Simulation summary

r2SCAN on HSE06 geometries run on diamond cubic Si (space group Fd3̄m, cubic), nearest-neighbor Oᵢ–V_Si pair, charge +1, spin 1/2, about C2v symmetry, nucleus: Si with 4 Si at 2.35 Å, 3.86 Å from the atom with the most spin, mean of 2 alike (remark: the isotropic part lacks core polarization) finished: ²⁹Si isotropic hyperfine coupling constant = -7.92 MHz, anisotropic ²⁹Si hyperfine constant b (A∥ = a + 2b) = 0.86 MHz
r2SCAN on HSE06 geometries run on 4H-SiC (space group P6₃mc, hexagonal), nearest-neighbor Oᵢ–Al_Si pair, 4H polytype, charge 0, spin 1/2, on the quasi-cubic site of Si, about Cs symmetry, nucleus: Si with 4 C at 1.82 to 1.88 Å, 1.82 Å from the atom with the most spin, mean of 2 alike (remark: the isotropic part lacks core polarization) finished: ²⁹Si isotropic hyperfine coupling constant = 32.6 MHz, anisotropic ²⁹Si hyperfine constant b (A∥ = a + 2b) = 1.03 MHz
HSE06 run on β-Si₃N₄ (space group P6₃/m, hexagonal), Cr_Si, charge -2, spin 2, about Cs symmetry, nucleus: Si with 4 N at 1.66 to 1.75 Å, 3.01 Å from the atom with the most spin, mean of 2 alike (remark: the isotropic part lacks core polarization) finished: ²⁹Si isotropic hyperfine coupling constant = -7.05 MHz, anisotropic ²⁹Si hyperfine constant b (A∥ = a + 2b) = -0.60 MHz